formula	case	functional	remark	result
clean GaAs(110) surface with an adsorbed Bi_2 cluster	most favorable lying-down configuration	r2SCAN+rVV10	-	minimum intra-cluster Bi-Bi bond length 2.95 Å; shortest interatomic distance to Ga in the surface 2.70 Å; net atomic charge summed over the cluster, Bader method 0.26 e; Hirshfeld net spin population N↑ − N↓ of the cluster 0.0 μ_B; adhesion energy relative to the free cluster frozen in its supported geometry (positive = bound) 2.19 eV
clean RuO2(110) surface with an adsorbed Bi_2 cluster	most favorable lying-down configuration	GGA-PBEsol	includes a change of the slab's own moment; the slab's magnetism may be an artefact	minimum intra-cluster Bi-Bi bond length 3.05 Å; shortest interatomic distance to O in the surface 2.18 Å; net atomic charge summed over the cluster, Bader method 1.19 e; Hirshfeld net spin population N↑ − N↓ of the cluster 0.0 μ_B; adhesion energy relative to the free cluster frozen in its supported geometry (positive = bound) 4.05 eV
Bi_3 on Ru(0001) with 1 ML of H in fcc hollows	most stable 3D or vertical isomer	r2SCAN+rVV10	-	minimum intra-cluster Bi-Bi bond length 2.90 Å; shortest interatomic distance to H in the surface 2.31 Å; net atomic charge summed over the cluster, Bader method 0.64 e; Hirshfeld net spin population N↑ − N↓ of the cluster 0.0 μ_B; adhesion energy relative to the free cluster frozen in its supported geometry (positive = bound) 2.71 eV